Computed values

Boltzmann equation in PET-OMat, on a structure that the potential relaxed and DFT didn't run on V2Si4O11 [P-1], temperature: 300 (remark: without scattering by spins) finished: lattice thermal conductivity along b at 300 K by the Boltzmann equation in a learned potential = 1.82 W/(m K), lattice thermal conductivity along c at 300 K by the Boltzmann equation in a learned potential = 1.69 W/(m K)
Boltzmann equation in PET-OMat, on a structure that the potential relaxed and DFT didn't run on EuGd2Te4 [P2/m], temperature: 300 (remark: without scattering by electrons or spins) finished: lattice thermal conductivity along b at 300 K by the Boltzmann equation in a learned potential = 2.83 W/(m K), lattice thermal conductivity along c at 300 K by the Boltzmann equation in a learned potential = 2.06 W/(m K)
Boltzmann equation in PET-OMat, on a structure that the potential relaxed and DFT didn't run on wolframite-type MnMoO4 [P2/c], temperature: 300 (remark: without scattering by spins) finished: lattice thermal conductivity along b at 300 K by the Boltzmann equation in a learned potential = 2.40 W/(m K), lattice thermal conductivity along c at 300 K by the Boltzmann equation in a learned potential = 6.02 W/(m K)
Boltzmann equation in PET-OMat, on a structure that the potential relaxed and DFT didn't run on Y3MoO6 [R-3], temperature: 300 (remark: without scattering by spins) finished: lattice thermal conductivity along b at 300 K by the Boltzmann equation in a learned potential = 13.41 W/(m K), lattice thermal conductivity along c at 300 K by the Boltzmann equation in a learned potential = 11.92 W/(m K)